Simulation summary

| compound | symmetry | functional | mean atomic volume [Å^3/atom] |
|---|---|---|---|
| BaThCl6 | P42/m | r2SCAN+rVV10 | 35.5 |
| Sr$_{3}$Mn$_{3}$BiP$_{3}$ | Fmmm, no. 69 | r²SCAN | 24.7 |
| LuPt$_{5}$P | P4/mmm, no. 123 | r²SCAN | 16.0 |
| NaBaMnRuO$_{6}$ | F$\bar{4}$3m, no. 216 | r²SCAN | 11.5 |
| Li$_{2}$CaSn | Fm$\bar{3}$m, no. 225 | r²SCAN | 20.7 |
| CsGaSe$_{2}$-mC16 | - | r2SCAN+rVV10 | 33.3 |
| BaLaFe$_{7}$ | R$\bar{3}$m, no. 166 | r²SCAN | 17.4 |
| ThFe$_{2}$Ge$_{2}$ | I4/mmm, no. 139 | r²SCAN | 17.6 |
| MgPt$_{4}$Zn$_{3}$ | P4/mmm, no. 123 | r²SCAN | 14.4 |
| LiMgFeF$_{6}$ | P312, no. 149 | r2SCAN+U | 10.4 |
| SrCu4Sb3 | P4/mmm | r²SCAN | 21.0 |
| RbFe$_{3}$O$_{6}$ | P6$_{3}$/m, no. 176 | r2SCAN+U | 15.1 |